unpassivated clean GaP(110) surface, neutral O atom on P's site, 1.25 nm² cell by r²SCAN+rVV10 (remark: this method missed its lab check; includes a rearrangement of the surface) → E_seg(6→3), negative = favourable -0.02 eV, segregation energy from the sixth to the fourth atomic layer, negative if favourable -0.13 eV